Calculated properties

- RhCo (space group I41/amd), (110) surface, 7.7 Å film: HSE06 hybrid DFT calculated bandgap 0.0 eV
- TiTa2Si4Ge2 (space group P1): DFT-LDA calculated bandgap 0.0 eV
- TaW2Mo4 (space group Cm, monoclinic): HSE06 hybrid DFT calculated bandgap 0.0 eV
- NpPd2Ge2 (space group I4/mmm), (100) surface, 4.1 Å film: PBEsol+SOC calculated bandgap 0.0 eV
- CsLi2Sb (space group Pmmn), (100) surface, 9.5 Å film: HISS+SOC calculated bandgap 1.7 eV
- NbRhAl2, (110) thin film, ~8 Å thick, indexed on the ordered crystal's axes, outermost Al replaced by Ru: vdW-DF3-opt1 calculated bandgap 0.0 eV
- RbKMgH4(100) surface (space group I4mm, tetragonal), 6.1-Å-thick slab: HSE06 hybrid DFT calculated bandgap 3.1 eV
- BeHg4S2Se3 (space group Imm2, orthorhombic): DFT-LDA calculated bandgap 0.0 eV
- Au5Cu(110) surface (space group P4/mmm, tetragonal), 8.1-Å-thick slab: AM05 calculated bandgap 0.0 eV
- Ba2Bi (space group I4/mmm): DFT (PBEsol) calculated bandgap 0.0 eV
- Co3RhAs4S4 (space group R3, rhombohedral): HSE06 hybrid DFT calculated bandgap 1.7 eV
- NaCaP (space group F-43m), (110) surface, 9.5 Å film: HSE06 hybrid DFT calculated bandgap 1.9 eV